Computed values

Task: estimate the WC result for Cu4SnBi (F-43m).
Answer: energy of formation 0.12 eV per atom